| compound | system | theory | remark | result |
|---|---|---|---|---|
| gaseous Si(OH)3 | name: trihydroxosilicon | binary-encounter-Bethe (BEB) theory on G0W0 levels//ωB97X-D3(BJ) | not checked against measurements | total electron-impact ionization cross section at 10 eV 0.152 Å²; total electron-impact ionization cross section at 12 eV 0.340 Å²; total electron-impact ionization cross section at 15 eV 1.00 Å²; total electron-impact ionization cross section at 20 eV 2.69 Å²; total electron-impact ionization cross section at 30 eV 5.40 Å²; total electron-impact ionization cross section at 50 eV 7.94 Å² |
| gaseous SeMe(OtBu) | name: (tert-butoxo)(methyl)selenium | binary-encounter-Bethe (BEB) theory on G0W0 levels//ωB97X-D3(BJ) | not checked against measurements | total electron-impact ionization cross section at 10 eV 0.424 Å²; total electron-impact ionization cross section at 12 eV 1.17 Å²; total electron-impact ionization cross section at 15 eV 3.20 Å²; total electron-impact ionization cross section at 20 eV 7.93 Å²; total electron-impact ionization cross section at 30 eV 14.7 Å²; total electron-impact ionization cross section at 50 eV 20.1 Å² |
| gaseous RuBr2(CO)4 | name: dibromotetracarbonylruthenium | binary-encounter-Bethe (BEB) theory on G0W0 levels//ωB97X-D3(BJ) | not checked against measurements | total electron-impact ionization cross section at 10 eV 0.386 Å²; total electron-impact ionization cross section at 12 eV 2.09 Å²; total electron-impact ionization cross section at 15 eV 5.25 Å²; total electron-impact ionization cross section at 20 eV 10.1 Å²; total electron-impact ionization cross section at 30 eV 17.9 Å²; total electron-impact ionization cross section at 50 eV 24.2 Å² |
| gaseous CoCl2(AsH3) | name: (arsine)dichlorocobalt | binary-encounter-Bethe (BEB) theory on G0W0 levels//ωB97X-D3(BJ) | not checked against measurements | total electron-impact ionization cross section at 10 eV 0.000787 Å²; total electron-impact ionization cross section at 12 eV 0.491 Å²; total electron-impact ionization cross section at 15 eV 2.36 Å²; total electron-impact ionization cross section at 20 eV 5.67 Å²; total electron-impact ionization cross section at 30 eV 10.1 Å²; total electron-impact ionization cross section at 50 eV 13.8 Å² |
| gaseous TeMe(SMe) | name: (methanethiolato)(methyl)tellurium | binary-encounter-Bethe (BEB) theory on G0W0 levels//ωB97X-D3(BJ) | not checked against measurements | total electron-impact ionization cross section at 10 eV 0.892 Å²; total electron-impact ionization cross section at 12 eV 2.23 Å²; total electron-impact ionization cross section at 15 eV 4.49 Å²; total electron-impact ionization cross section at 20 eV 8.37 Å²; total electron-impact ionization cross section at 30 eV 13.2 Å²; total electron-impact ionization cross section at 50 eV 16.2 Å² |
| gaseous AlMe2(tBu) | name: (tert-butyl)dimethylaluminium | binary-encounter-Bethe (BEB) theory on G0W0 levels//ωB97X-D3(BJ) | not checked against measurements | total electron-impact ionization cross section at 10 eV 0.208 Å²; total electron-impact ionization cross section at 12 eV 0.909 Å²; total electron-impact ionization cross section at 15 eV 3.25 Å²; total electron-impact ionization cross section at 20 eV 8.60 Å²; total electron-impact ionization cross section at 30 eV 15.9 Å²; total electron-impact ionization cross section at 50 eV 21.3 Å² |
| gaseous Y(SiH3)Cl2 | name: dichloro(silyl)yttrium | binary-encounter-Bethe (BEB) theory on G0W0 levels//ωB97X-D3(BJ) | not checked against measurements | total electron-impact ionization cross section at 10 eV 0.244 Å²; total electron-impact ionization cross section at 12 eV 0.764 Å²; total electron-impact ionization cross section at 15 eV 3.70 Å²; total electron-impact ionization cross section at 20 eV 8.00 Å²; total electron-impact ionization cross section at 30 eV 13.0 Å²; total electron-impact ionization cross section at 50 eV 16.3 Å² |
| gaseous Ru(OH)3 | name: trihydroxoruthenium | binary-encounter-Bethe (BEB) theory on G0W0 levels//ωB97X-D3(BJ) | not checked against measurements | total electron-impact ionization cross section at 10 eV 0.207 Å²; total electron-impact ionization cross section at 12 eV 0.729 Å²; total electron-impact ionization cross section at 15 eV 2.11 Å²; total electron-impact ionization cross section at 20 eV 4.63 Å²; total electron-impact ionization cross section at 30 eV 8.15 Å²; total electron-impact ionization cross section at 50 eV 11.3 Å² |
| gaseous BBr3(OMe2) | name: tribromo(dimethyl ether)boron | binary-encounter-Bethe (BEB) theory on G0W0 levels//ωB97X-D3(BJ) | not checked against measurements | total electron-impact ionization cross section at 10 eV 0.0894 Å²; total electron-impact ionization cross section at 12 eV 1.72 Å²; total electron-impact ionization cross section at 15 eV 4.94 Å²; total electron-impact ionization cross section at 20 eV 10.2 Å²; total electron-impact ionization cross section at 30 eV 17.2 Å²; total electron-impact ionization cross section at 50 eV 22.2 Å² |
| gaseous ScH(NMe2)2 | name: bis(dimethylamido)hydridoscandium | binary-encounter-Bethe (BEB) theory on G0W0 levels//ωB97X-D3(BJ) | not checked against measurements | total electron-impact ionization cross section at 10 eV 0.744 Å²; total electron-impact ionization cross section at 12 eV 2.04 Å²; total electron-impact ionization cross section at 15 eV 4.38 Å²; total electron-impact ionization cross section at 20 eV 9.30 Å²; total electron-impact ionization cross section at 30 eV 16.0 Å²; total electron-impact ionization cross section at 50 eV 21.3 Å² |
| gaseous Te(NMe2)(OH) | name: (dimethylamido)(hydroxo)tellurium | binary-encounter-Bethe (BEB) theory on G0W0 levels//ωB97X-D3(BJ) | not checked against measurements | total electron-impact ionization cross section at 10 eV 0.715 Å²; total electron-impact ionization cross section at 12 eV 1.64 Å²; total electron-impact ionization cross section at 15 eV 3.37 Å²; total electron-impact ionization cross section at 20 eV 6.76 Å²; total electron-impact ionization cross section at 30 eV 11.5 Å²; total electron-impact ionization cross section at 50 eV 15.2 Å² |
| gaseous NMe2Pr | name: N,N-dimethylpropylamine | binary-encounter-Bethe (BEB) theory on G0W0 levels//ωB97X-D3(BJ) | not checked against measurements | total electron-impact ionization cross section at 10 eV 0.229 Å²; total electron-impact ionization cross section at 12 eV 0.551 Å²; total electron-impact ionization cross section at 15 eV 2.11 Å²; total electron-impact ionization cross section at 20 eV 5.99 Å²; total electron-impact ionization cross section at 30 eV 11.8 Å²; total electron-impact ionization cross section at 50 eV 16.5 Å² |
| gaseous WBr5 | name: tungsten pentabromide | binary-encounter-Bethe (BEB) theory on Hartree-Fock orbitals with an ωB97M-V threshold | not checked against measurements; its ionization threshold is unsure | total electron-impact ionization cross section at 10 eV 0.134 Å²; total electron-impact ionization cross section at 12 eV 0.888 Å² |
| gaseous BCl(NEtMe) | name: chloro(ethylmethylamido)boron | binary-encounter-Bethe (BEB) theory on G0W0 levels//ωB97X-D3(BJ) | not checked against measurements | total electron-impact ionization cross section at 10 eV 0.250 Å²; total electron-impact ionization cross section at 12 eV 0.730 Å²; total electron-impact ionization cross section at 15 eV 2.27 Å²; total electron-impact ionization cross section at 20 eV 5.94 Å²; total electron-impact ionization cross section at 30 eV 11.3 Å²; total electron-impact ionization cross section at 50 eV 15.6 Å² |
| gaseous SnH3(NEt2) | name: (diethylamido)trihydridotin | binary-encounter-Bethe (BEB) theory on G0W0 levels//ωB97X-D3(BJ) | not checked against measurements | total electron-impact ionization cross section at 10 eV 0.327 Å²; total electron-impact ionization cross section at 12 eV 0.839 Å²; total electron-impact ionization cross section at 15 eV 3.11 Å²; total electron-impact ionization cross section at 20 eV 7.75 Å²; total electron-impact ionization cross section at 30 eV 14.2 Å²; total electron-impact ionization cross section at 50 eV 19.0 Å² |
| gaseous PCl2(hmds) | name: (bis(trimethylsilyl)amino)dichlorophosphine | binary-encounter-Bethe (BEB) theory on Hartree-Fock orbitals with an ωB97M-V threshold | not checked against measurements | total electron-impact ionization cross section at 10 eV 0.174 Å²; total electron-impact ionization cross section at 12 eV 0.704 Å²; total electron-impact ionization cross section at 15 eV 3.44 Å²; total electron-impact ionization cross section at 20 eV 11.3 Å²; total electron-impact ionization cross section at 30 eV 22.6 Å²; total electron-impact ionization cross section at 50 eV 31.7 Å² |